h-BN, Si(B)–Si(B) pair, at the measured lattice, charge +1, spin 1/2, about C1 symmetry
functional: r2SCAN on HSE06 geometries
sum of B atomic spin populations: 0.09 electrons
sum of N atomic spin populations: 0.31 electrons
sum of Si atomic spin populations: 0.60 electrons

MgO (Fm-3m), B on Mg's site next to Li on Mg's site, charge +1, spin 1/2, about Cs symmetry
functional: HSE06
remark: HSE06, which gave the structure, may spread the hole too far
sum of B atomic spin populations: 0.00 electrons
sum of Li atomic spin populations: 0.00 electrons
sum of Mg atomic spin populations: -0.02 electrons
sum of O atomic spin populations: 1.02 electrons